Simulation summary

At the r2SCAN level, 3C-SiC (F-43m) with In on 0.926% of the C sites (4.5×10²⁰ cm⁻³) (periodic array of neutral dopants, at the undoped r2SCAN lattice, site symmetry -43m) (remark: not checked against measurements) shows an average distance from In to its nearest neighbors of 2.292 Å, an In off-centering distance of 0.00 Å, a net magnetisation per impurity atom of 1 μB and a ⟨dNN⟩ of the replaced atom in the pure host of 1.887 Å.

According to r2SCAN, In-doped ZnO (P63mc, 1.39% of Zn sites substituted, 5.9×10²⁰ cm⁻³) (regular array of uncharged dopant atoms, r2SCAN-optimized cell of the undoped host, site point group 3m) (remark: not checked against measurements) has an average distance from In to its nearest neighbors of 2.064 Å, a minimum nearest-neighbor bond length d_min of In of 2.061 Å, a maximum nearest-neighbour distance of In of 2.074 Å, an In off-centering distance of 0.03 Å and a ⟨dNN⟩ of the replaced atom in the pure host of 1.973 Å.

At the r2SCAN level, 3C-SiC (space group F-43m) doped with 3.0×10²¹ cm⁻³ In occupying 6.25% of the C sites (regular array of uncharged dopant atoms, r2SCAN-optimized cell of the undoped host, site point group -43m) (remark: not checked against measurements) shows an average distance from In to its nearest neighbors of 2.288 Å, an In off-centering distance of 0.00 Å, a net magnetisation per impurity atom of 0.10 μB and a ⟨dNN⟩ of the replaced atom in the pure host of 1.887 Å.